[r2SCAN ΔSCF] amorphous InGaZnO4 of low density (5.53 g/cm³), In atom (neighbours O at 2.02, 2.05, 2.13, 2.14 and 2.62 Å; nearest metal Zn at 3.08 Å; 2.41 Å from the defect) at an O vacancy (charge +2; the missing O was bonded to 3 In and 1 Zn; nearest metals In at 2.2 Å, In at 2.4 Å, In at 2.8 Å, In at 3.3 Å and Zn at 3.5 Å) (remark: not checked against measurements; a learned potential made the glass; includes a lasting rearrangement of the glass; without the cell's charged background, about 0.2 eV higher per unit of positive charge): core-level In 3d binding-energy shift (relative to its element's mean in the defect-free film) = 0.16 eV